Calculated properties

With GGA-PBEsol, we obtain for ordered Ta1.5Nb0.5Rh2In (Amm2, no. 38) (biaxially strained by -0.8% in the (010) plane) a computed Eg of 0.00 eV.
Calculations on ilmenite-type MnNiO3 with HSE yield a lowest optical phonon frequency at Γ (imaginary shown as negative) of 194.2 cm⁻¹.
With PET-MAD-S 1.6 (machine-learned potential), we obtain for ordered Mg0.2Hg0.4Zn0.4Te (R3m, no. 160) a G_VRH of 16.67 GPa, a Young's modulus (Voigt–Reuss–Hill average) of 44.04 GPa, a C11 of 65.49 GPa, a C12 of 28.39 GPa, a C13 of 26.01 GPa and a C33 of 77.08 GPa.
With r²SCAN+D3(BJ), we obtain for ordered SiSbTe1.5Se1.5 (P1, no. 1) a computed Eg of 0.83 eV.
With vdW-DF2, we obtain for Bi2SbS (R-3m, no. 166) a lowest optical phonon frequency at Γ (imaginary shown as negative) of -75.51 cm⁻¹.
With r²SCAN, we obtain for CuAgCd2Ga2Se6 (P1) an ω_max(Γ) of the simulation cell of 266.3 cm⁻¹ and a ΔE_mix vs. Cm AgCdGaSe3 and Cm CuCdGaSe3 of 5.329 meV/atom.
Calculations on CmNi2 (Fd-3m, no. 227) with r²SCAN (remark: not the ground state; without LO-TO splitting) yield a highest optical phonon frequency at Γ of 255 cm⁻¹.
Calculations on Ti2S2SeTe (P3m1) with HSE (remark: doubtful: it includes the strain energy of another functional's geometry) yield an E_form of -1.24 eV/atom.
Calculations on ordered AlZr0.5Ti0.5 (P4mm, no. 99) with PET-OMAD-S (machine-learned potential) yield an average volume per atom of 17.6 Å^3/atom.
Calculations on Sr3VPO8 (R3m, no. 160) with HISS yield a Debye temperature from elastic constants of 429.0 K.
With GGA-PBEsol, we obtain for W8NbMo (P-1, no. 2) (biaxially strained by -1.5% in the (001) plane) a lowest optical phonon frequency at Γ (imaginary shown as negative) of 138.8 cm⁻¹.
Calculations on Ca2PF (Pmmn, no. 59) (biaxially strained by +1% in the (001) plane) with GGA-PBEsol yield an energy relative to the unstrained structure of 1.408 meV/atom and an average in-plane normal stress (+ tensile, − compressive) of 1.073 GPa.
With r²SCAN, we obtain for LaSF (P-6m2) a bulk modulus B0 of 94 GPa.
With GGA-PBEsol, we obtain for MnInGaTe4 (I-4, no. 82) (remark: not the ground state) a C44 of 19.69 GPa, a largest local spin magnetic moment μ_spin of 4.239 μ_B, a Poisson's ratio (Voigt–Reuss–Hill average) of 0.277, a polycrystalline P-wave velocity of 2.980 km s⁻¹, a polycrystalline transverse sound velocity of 1.655 km s⁻¹ and a Debye temperature from elastic constants of 173.8 K.
With r²SCAN, we obtain for ordered In0.75Al0.25P0.75Sb0.25 (Pmm2, no. 25) an average volume per atom of 26.5 Å^3/atom.
With optB88-vdW, we obtain for ordered HgSe0.25Te0.75 (Amm2, no. 38) (using the Cd4SeTe3 cell parameters) a computed Eg of 0.00 eV.